Calculated properties

At the PET-OMAD-S (machine-learned potential) level, Bi2Ti3ScP2 [P-3m1] (P3m1 atomic arrangement with 2% mixed pairs) (remark: doubtful: a label or description may not fit the structure that was computed) shows an energy relative to the P3m1 order with 24% unlike pairs of -4.976 meV/atom.